## Al₄Se₃STe₂ (space group Cm)
DFT-PBEsol results
theoretical electronic band gap: 2.33 eV

## Ti₄InSnC₂ (space group P6̄m2), aluminum incorporated on the indium sublattice, 1 out of 4
DFT-PBEsol results
electronic density of states near the Fermi level (within about 0.4 eV): 0.415 states/eV per atom

## (010) ThZrTiO₆ surface (space group Cm), 3.9 Å slab
DFT-PBEsol results
CBM depth below vacuum: 3.04 eV

## RuPdGaAl (space group F4̄3m)
MACE-MPA-0 (machine-learned potential) results
B_0: 193 GPa